r2SCAN run on ThTl3 (space group Pm-3m), (111) surface finished: WF = 3.70 eV
r2SCAN+rVV10 run on cubic PdPb₂ (110) surface (space group Fm-3m) finished: WF = 4.08 eV
r2SCAN+rVV10 run on orthorhombic La₂C₂Te (011) surface (space group Cmcm) finished: WF = 2.09 eV
PBE run on tetragonal YZrBi (001) surface (space group P4/nmm) finished: WF = 2.50 eV
PBE run on cubic bismuth dioxide (210) surface finished: WF = 5.63 eV
r2SCAN run on cubic TaGa₄ (110) surface (space group Im-3m) finished: WF = 4.08 eV
r2SCAN run on Ti₂ZnN MAX phase (10-12) surface finished: WF = 3.54 eV
r2SCAN run on Heusler LuCu₂In (110) surface finished: WF = 3.86 eV